Computed values

| formula | symmetry | system | theory | remark | quadrupole coupling eQVzz/h of ¹⁴N [MHz] | net spin on the atom (in its Voronoi cell) [electrons] |
|---|---|---|---|---|---|---|
| beta-Si3N4 | P63/m | As on Si's site, charge -2, spin 1/2, about C1 symmetry, nucleus: N with 3 Si at 1.72 to 1.75 Å, 3.06 Å from the atom with the most spin | r²SCAN on HSE06 geometries | this charge is never the stable one | -2.39 | 0.049 |
| wurtzite aluminium nitride | - | hydrogen interstitial neighboring a hydrogen interstitial (H(i)–H(i)), charge -1, spin 1/2, about C3v symmetry, nucleus: N with 4 Al at 1.88 to 1.90 Å, 2.36 Å from the atom with the most spin, mean of 3 alike | r²SCAN on HSE06 geometries | this charge is never the stable one | 0.12 | 0.046 |